amorphous SiBCN network in which 8% of the atoms are hydrogen (simulation cell Si28B24N54C8H10), reaction Si-C + H2 → Si-H + H-C of one molecule with one Si-C bond, one representative site, d(Si–C) = 1.9 Å, attacked Si bound to 3 N + 1 C, leaving C to 2 B + 2 Si, ∠Si–C–X = 99°, 107°, 119°
functional: r²SCAN+rVV10
remark: the glass is a bond-switching model; this glass's gap and easiest reactions may be those of defects
zero-point correction to the energy of the molecule beside the bond before it reacts (relative to the free gas and the empty glass): 0.06 eV
zero-point correction to the reaction energy (from the free gas and the empty glass): 0.27 eV